Simulation summary

| Compound | Symmetry | System | Functional | Remark | Result |
|---|---|---|---|---|---|
| Si3C2 | Cm | under biaxial strain of +1.6% in the (001) plane | MGGAC | - | density of states within about 0.2 eV of the Fermi energy 0.125 states/eV per atom |
| chromium indium boride (Cr2InB2) | Cmmm | ε_[010] = +1.5%, uniaxial | PBEsol | - | density of states within about 0.2 eV of the Fermi energy 0.709 states/eV per atom; strain energy 1.350 meV atom⁻¹; uniaxial normal stress (compression negative) 2.667 GPa |
| Er2Ni2Sn | Immm | - | PBEsol | not the ground state | density of states within about 0.2 eV of the Fermi energy 2.984 states/eV per atom; spin polarization ratio near the Fermi energy -81.65 %; maximum local spin moment 2.543 μB |
| intermetallic CoNiAl2 | Cm | in the PtNiAl2 lattice | r²SCAN | - | density of states within about 0.2 eV of the Fermi energy 0.516 states/eV per atom; average band velocity magnitude at EF 3.847 10⁵ m/s; spin polarization ratio near the Fermi energy -43.41 %; maximum local spin moment 1.366 μB; direction-averaged ωp 4.837 eV; ρ0λ averaged over transport directions 12.12 10⁻¹⁶ Ω m² |
| RhZn2Al | I-4m2 | - | r²SCAN+SOC | - | density of states within about 0.2 eV of the Fermi energy 0.313 states/eV per atom; average band velocity magnitude at EF 6.264 10⁵ m/s |
| intermetallic Al3Co2 | P-3m1 | - | AM05 | - | density of states within about 0.2 eV of the Fermi energy 0.788 states/eV per atom; polycrystalline shear modulus in the Voigt-Reuss-Hill approximation 85.55 GPa; polycrystalline Young's modulus (Hill) 215.3 GPa; elastic constant C11 257.9 GPa; elastic constant C12 106.4 GPa; elastic constant C13 73.16 GPa |
| tetragonal YC2 | - | +2% strain along [110], no Poisson relaxation | PBEsol | - | density of states within about 0.2 eV of the Fermi energy 0.255 states/eV per atom; average band velocity magnitude at EF 9.290 10⁵ m/s; strain energy 3.610 meV atom⁻¹; uniaxial normal stress (compression negative) 4.160 GPa |
| intermetallic CuZr2 | C2/m | P = 7.5 GPa | r²SCAN | - | density of states within about 0.2 eV of the Fermi energy 0.894 states/eV per atom |
| sodium molybdenum chloride (NaMoCl6) | R-3 | ε_[0001] = +3%, uniaxial | PBEsol | - | density of states within about 0.2 eV of the Fermi energy 0.688 states/eV per atom; spin polarization ratio near the Fermi energy 99.39 %; maximum local spin moment 0.729 μB; strain energy 1.048 meV atom⁻¹; uniaxial normal stress (compression negative) 0.433 GPa |
| tungsten tantalum vanadium carbide (W2TaVC4) | R-3m | - | HSE06 | - | density of states within about 0.2 eV of the Fermi energy 0.361 states/eV per atom |
| ZrAuGa | P63mc | - | PBEsol | - | density of states within about 0.2 eV of the Fermi energy 0.312 states/eV per atom; E − E(F-43m) -83.92 meV atom⁻¹ |
| intermetallic SrAgZn2Ga | Imm2 | - | PBEsol | - | density of states within about 0.2 eV of the Fermi energy 0.495 states/eV per atom; polycrystalline shear modulus in the Voigt-Reuss-Hill approximation 18.56 GPa; polycrystalline Young's modulus (Hill) 50.51 GPa; direction-averaged ωp 5.329 eV; ρ0λ averaged over transport directions 13.34 10⁻¹⁶ Ω m²; Poisson's ratio (Voigt–Reuss–Hill average) 0.361 |